Calculated properties

| Compound | Symmetry | System | Method | Remark | Result |
|---|---|---|---|---|---|
| Al$_3$Ru$_2$ | I4/mmm, #139 | As$_\text{Al}$ (next to 6 Al and 8 Ru), 16.7% As | r²SCAN+SOC | doubtful: the average over energy may be far from the value at the Fermi level itself, and can even change the other way | density of states within about 0.4 eV of the Fermi level 0.299 states/eV per atom |
| WMo4Rh5 | P4/mmm | - | HSE06 | - | density of states within about 0.4 eV of the Fermi level 0.413 states/eV per atom |
| NiAs-type PtSn | P63/mmc | - | SCAN+rVV10 | - | density of states within about 0.4 eV of the Fermi level 0.334 states/eV per atom |
| ThSi2-type YSi2 | I41/amd | K substituting for Y, 10% K | r2SCAN | - | density of states within about 0.4 eV of the Fermi level 0.426 states/eV per atom |
| In$_4$ScY$_2$La | R$\bar{3}$m, #166 | neutral In$_\text{Y}$, 32-atom cell | r2SCAN | - | density of states within about 0.4 eV of the Fermi level 0.648 states/eV per atom |
| NbTi$_4$HfN$_6$ | Pm, #6 | - | r2SCAN | - | density of states within about 0.4 eV of the Fermi level 0.393 states/eV per atom |
| InSb | Cmcm | Mn substituting for In (site 1 of 2), 16.7% Mn | r²SCAN+rVV10 | - | density of states within about 0.4 eV of the Fermi level 0.364 states/eV per atom; spin polarisation near the Fermi level 2.43 %; net spin moment of the cell 4.76 μB; largest spin moment on one atom 4.639 μB |
| CrMo$_2$NbN$_4$ | P3m1, #156 | O$_\text{N}$ (next to 6 Mo), 1 in 16 | LDA | - | density of states within about 0.4 eV of the Fermi level 0.558 states/eV per atom |
| Ag$_3$Co$_5$ | P3m1, #156 | Zn$_\text{Co}$ (site 5 of 5), 5% Zn | PBEsol | - | density of states within about 0.4 eV of the Fermi level 0.876 states/eV per atom; spin polarisation near the Fermi level -62.08 %; net spin moment of the cell 30.93 μB; largest spin moment on one atom 1.765 μB |
| Al$_3$Pd$_2$IrY$_3$ | P31m, #157 | Pt$_\text{Pd}$, 1 in 6 | HSE06 | - | density of states within about 0.4 eV of the Fermi level 0.534 states/eV per atom |
| InNi$_2$PdSb | P3m1, #156 | neutral V$_\text{In}$, 30-atom cell | AM05 | - | density of states within about 0.4 eV of the Fermi level 0.615 states/eV per atom |
| Pd$_3$RuSc$_4$ | P4/mmm, #123 | Ni$_\text{Ru}$, 1 in 4 | HSE06 | - | density of states within about 0.4 eV of the Fermi level 0.448 states/eV per atom |